{"formula": "MgZnSSe", "sg": "Cc", "xc": "PBEsol+D3(BJ)", "remark": "doubtful: it includes the strain energy of another functional's geometry", "ΔH_mix relative to Mg2SSe (I-42d) and Zn2SSe (I-42d) [meV/atom]": 11.69}
{"formula": "monoclinic ordered Mg0.25Zn0.75S0.5Se0.5", "sg": "#5", "xc": "DFT-LDA", "ΔH_mix relative to Mg2SSe (I-42d) and Zn2SSe (I-42d) [meV/atom]": 14.59}